compound, space group, system, theory, substitution energy E_sub [eV]
BiInTe2, R3m, "Hg substituting for In, 1 in every 7 substituted", r2SCAN, 0.58